* CaMgP (100) surface (No. 139), 10.2 Å film: DFT-LDA γ_surf 1.13 J/m²
* calcium orthostannate (Ca2SnO4) (No. 55), In_Ca, 1 in 8: PET-OMat-S (machine-learned potential) energy of substitution 4.42 eV
* Cs2LiCrI6 (No. 164), neutral O_i, 30-atom cell: HSE theoretical largest spacing between adjacent energy levels near the Fermi level 1.869 eV, theoretical E_gap (HOMO-LUMO) 1.869 eV, total magnetic moment per cell 11 Bohr magnetons, max. atomic spin moment ms 3.330 Bohr magnetons
* L10 PtHg (110) surface, 12.6 Å film: r2SCAN+rVV10 work function Φ 4.80 eV
* Sc5Ga2Te (No. 69), neutral V_Sc (12-fold site), 32-atom cell, from the pure elements: HSE (remark: doubtful: it includes the strain energy of another functional's geometry) formation enthalpy 1.64 eV
* Hf4Ti3N7 (No. 160): GGA-PBEsol formation energy -1.87 eV/atom
* h-boron nitride, 2D sheet, 3 layers: DFT-LDA E_vac − E_VBM 6.12 eV
* NbVB (001) surface (No. 139), 6.5 Å film: HSE density of states N(E) averaged over approximately EF ± 0.2 eV 0.581 states/eV per atom